We ran rev-vdW-DF2 on the surface reaction CH3C(O)CCHC(CCH)CH(CH)CH2_ads → CH3C(O)CCHC(CCH)CH(C)CH2_ads + H_ads on single-crystal Ru(10-15) (remark: not checked against measurements) and found that its energy change of the surface reaction, each species adsorbed on its own is -0.22 eV.